Simulation summary

formula; symmetry; case; experimental value; method; remark; WF [eV]
NbTiC; P3m1, #156; (112̄0) surface plane, thickness t = 6.1 Å; -; PBEsol; -; 3.35
Ge₂BiSb₃Te₈; Cm, #8; 2D sheet, 2-layer; -; rev-vdW-DF2; doubtful; 4.42
bcc W; -; (110) surface plane, thickness t = 8.9 Å; work function 5.14 eV ((110) face, approximate effective value, recrystallized wire, surface ionization of Na); LDA+SOC; -; 5.14
monoclinic CoGe; -; (100) surface plane, thickness t = 17.1 Å; -; PBE; -; 4.47
RuNbSb half-Heusler; -; (110) surface plane, thickness t = 10.9 Å; -; r²SCAN; -; 4.16
NbTiCN; R3m, #160; (112̄0) surface plane, thickness t = 9.3 Å; -; optB86b-vdW; -; 3.80
Si₃C; -; film, in (112̄0) orientation,, with a thickness of about 8 Å; -; PBE; -; 4.65
Bi₂Cu₃; P3̄m1, #164; 2D sheet, 3-layer; -; r2SCAN+D3(BJ); -; 4.23
Pd₂SiGe; Pmc2₁, #26; (010) surface plane, thickness t = 12.3 Å; -; PBEsol; -; 4.37
Cu4Al3; C2/m; (100) surface, 12.7 Å film; -; PBEsol; -; 4.50
PdAuSn8; C222; (010) surface, 5.8 Å film; -; r²SCAN; -; 4.27
FeNbSb half-Heusler; -; (110) surface plane, thickness t = 8.4 Å; -; PBEsol+U; doubtful; 4.25